DFT-HSE06 predicts that Ag₂Br₈MoRb [P1̄, no. 2] has a calculated energy band gap of 0.00 eV.

DFT-r2SCAN predicts that La₃O₁₂Sc₄Y [Pm, no. 6] has a shear modulus of 85.7 GPa, an elastic modulus (E) of 220 GPa, a Poisson's ratio (μ) of 0.28, a density of 5.57 g/cm³, a B of 169 GPa and a universal elastic anisotropy index of 0.05.